r²SCAN+SOC predicts that a (10-10)-oriented surface of rhombohedral YZrP2 in R-3m (11.0 Å thick) (remark: doubtful: it includes the strain energy of another functional's geometry) has a surface energy of 2.0 J/m2.
r²SCAN+rVV10 predicts that the (100) surface of Cs2NiBr5 in I4mm (15.0 Å film) (remark: doubtful: it includes the strain energy of another functional's geometry) has a surface energy of 0.2 J/m2.